Computed values

r2SCAN meta-GGA predicts that $\mathrm{Al_{i}}$ in beta-silicon nitride [P6$_3$/m] (charge +3) has a minimum principal value of the onsite force-constant tensor Φ$_{ii}$ of the aluminum atom of 5.0 eV/Å², an on-site force constant of Al along the intermediate principal axis of 6.8 eV/Å² and a maximum principal value of the onsite force-constant tensor Φ$_{ii}$ of the aluminum atom of 6.8 eV/Å². r²SCAN+rVV10//rev-vdW-DF2 predicts that AlH(Me-amd)* on Al–Co-terminated CoAl(110) (Me-amd: N,N'-dimethylacetamidinate) (remark: the same calculation in rev-vdW-DF2 missed its lab check; the slab's lower magnetic state isn't used) has a formation energy w.r.t. Al(s) + CH$_4$(g) + NH$_3$(g) + H$_2$(g) of 1.28 eV. PBE0-D3(BJ)/SMD//B3LYP-D4 gives the aqueous cleavage of the Si-N bond of Si(OPO(OH)2)(OH)2-NHSiH3 (a cluster model of nitride in phosphoric acid) by acid hydrolysis with H3O⁺ (3 further explicit waters, etchant at 1 mol/L, associative path) (remark: this method missed its lab check; the change with temperature is unreliable; ωB97M-V's Si-N barriers are far below those from measured etch rates) a common logarithm of the transition-state theory (TST) rate per bond per second in 1 molar etchant at 80 °C of 8.0 and a common logarithm of the transition-state theory (TST) rate per bond per second in 1 molar etchant at 160 °C of 6.9. ωB97M-V//ωB97X-D3(BJ) gives the breakup of the free negative ion SiHBr$_2$⁻ into SiHBr⁻ and Br fragments (remark: not checked against measurements) a 0 K dissociation energy of 3.91 eV. scalar-relativistic r²SCAN gives a free pair of neutral manganese and nickel atoms (lowest electronic state found) a highest occupied one-electron energy level at an internuclear separation of 1.2 Å of -3.56 eV, a highest occupied one-electron energy level at an internuclear separation of 1.3 Å of -3.95 eV, a highest occupied one-electron energy level at an internuclear separation of 1.4 Å of -3.85 eV, a highest occupied one-electron energy level at an internuclear separation of 1.5 Å of -3.79 eV, a highest occupied one-electron energy level at an internuclear separation of 1.6 Å of -3.82 eV and a highest occupied one-electron energy level at an internuclear separation of 1.8 Å of -3.83 eV. PBE0-D3(BJ)//ωB97X-D3(BJ) predicts that the gas-phase dissociative electron attachment e⁻ + MoCl3(OtBu) → MoCl2(OtBu) + Cl⁻ (remark: not checked against measurements) has a reaction threshold energy from thermochemistry at 0 K of -0.09 eV. HSE06 (partly with r²SCAN force constants) + T-matrix and Boltzmann transport gives substitutional vanadium in diamond-cubic germanium [Fd$\bar{3}$m] (charge -1, 2 unpaired electrons, no free-carrier scattering, 1e20 defects/cm³) (remark: the same calculation in r2SCAN missed its lab check on dopants that give free carriers; leaves out scattering by the defect's spin or reorientation; from a small supercell, whose images affect the defect strongly) a relative reduction in κ$_{ph}$ (300 K) of 39 % and an extra thermal resistivity at T = 300 K of 9.8 m K/kW. r²SCAN+rVV10 gives wurtzite-type Al$_{0.67}$Sc$_{0.33}$N with indium substituted on 2.08% of the cation sites (stress-free, one quasi-random Al31Sc16InN48 cell) a √(C$_{33}$^D/ρ) of 8.67 km s⁻¹. r²SCAN+rVV10 predicts that the reaction [C2H5O]* + HfCl4 → Cl* + [C2H5O]HfCl3 at a full inhibitor layer of ethanol (bound by EtOH + OH* → C2H5O* + H2O; 5.4 per nm²) on OH-terminated amorphous Al$_2$O$_3$ (7.2 OH nm⁻²) (1.11 nm² cell) (remark: not checked against measurements; one patch of a glass that a learned potential made; the slab has a lower form) has a ΔE, separated reactants → separated products of -0.30 eV. HSE06 hybrid DFT predicts that a Si dangling bond (backed by two Si and one Ge, a model of the Pb1 centre) near the interface of SiO2 on Si0.75Ge0.25(001) strained to Si (1.0 Å into the Si0.75Ge0.25 from interface 1, total charge 0, reaction: Si-H + H′2 → Si-H′ + HH′) (remark: one path at one site in one model; this method missed its lab check) has an initial state (IS) energy with the noninteracting neutral passivated defect and H$_2$ gas molecule as the reference of 0.17 eV, a TS energy vs. isolated neutral passivated site + H$_2$(g) of 2.77 eV and a final-state energy minus the summed energies of the separate neutral passivated site and gas-phase H$_2$ molecule of 0.02 eV. r2SCAN meta-GGA gives a Zn atom (bonded to 4 O; 2.65 Å from the defect) at an O vacancy holding two H (charge +2; as one H on metal and a hydroxyl; the missing O was bonded to 1 Ga and 3 Zn; nearest metals Zn at 1.8 Å, Zn at 1.9 Å, Zn at 2.7 Å, Ga at 3.1 Å and In at 3.4 Å) in InGaZnO$_4$ in the amorphous phase (remark: such values missed their lab check; a learned potential made the glass) a ⁶⁷Zn NMR quadrupolar coupling parameter C_Q of -22.5 MHz and an asymmetry η$_Q$ of the quadrupole coupling tensor of 0.78. rev-vdW-DF2 gives the reaction CH3NH* → CH3* + NH* on Si-terminated C49-TiSi2(021) (axes a < c < b) a breaking C-N bond distance at the TS of 2.04 angstrom, an imaginary frequency of the transition state (magnitude, rigid slab) of 647 1/cm, a q$_{Bader}$(ads) at the TS of -1.02 e and a ZPE correction to E$_a$,fwd of -0.16 eV. r²SCAN+rVV10 gives polar o-Hf$_{0.5}$Zr$_{0.5}$O$_2$ with 6.25% of the cations replaced by Ti ((111) film at -1% biaxial strain, one quasi-random Hf15Zr15Ti2O64 cell, uniform polarization reversal through the tetragonal structure) (remark: this method missed its lab check; real films switch at far lower fields) an intrinsic coercive field from max. dE/dP along the path, forward switching of 13.3 MV/cm and an ideal coercive field from the steepest point of the switching energy profile, backward of 12.5 MV/cm. r²SCAN+rVV10 gives a neutral Pb atom on Si's site in Si(001)-(2×1):H (2.36 nm² cell) a change in the cell's outward dipole (with Pb in the top atomic layer, from the slab with Pb in the ninth atomic layer) of 0.00 e Å, a change in the cell's outward dipole (with Pb in the second atomic layer, from the slab with Pb in the ninth atomic layer) of 0.02 e Å, a change in the cell's outward dipole (with Pb in the third atomic layer (between the dimer rows), from the slab with Pb in the ninth atomic layer) of 0.02 e Å, a change in the cell's outward dipole (with Pb in the third atomic layer (under a dimer row), from the slab with Pb in the ninth atomic layer) of -0.02 e Å, a change in the cell's outward dipole (with Pb in the fourth atomic layer (between the dimer rows), from the slab with Pb in the ninth atomic layer) of 0.01 e Å and a change in the cell's outward dipole (with Pb in the fourth atomic layer (under a dimer row), from the slab with Pb in the ninth atomic layer) of -0.01 e Å. rev-vdW-DF2 predicts that Rh(cyclo[C(CHCH3)CHCHCHCH])(cod) adsorbed on Rh(111) (cod: 1,5-cyclooctadiene) (remark: some starts fell apart, so it may be short-lived) has a shortest bond from adsorbate Rh to surface Rh of 2.53 angstrom, a nearest surface Rh distance from adsorbate C of 2.08 angstrom, a longest carbon-carbon bond length in the adsorbate of 1.55 angstrom and a maximum Rh-C bond length within the adsorbate of 2.24 angstrom. ωB97M-V without VV10//ωB97X-D3(BJ) predicts that gaseous RhF2(OH) (name: difluoro(hydroxo)rhodium) (remark: not checked against measurements) has a mean static electronic polarisability of 6.14 Å3.